DFT results

Crystal & Symmetry & System & Theory & Remark & Energy of substitution [eV] \\
\hline
Al$_2$As$_3$Ga & P3m1 & $\mathrm{In_{Ga}}$ center (site 2 of 2), 1 out of 8 & LDA & doubtful: it includes the strain energy of another functional's geometry & 0.3 \\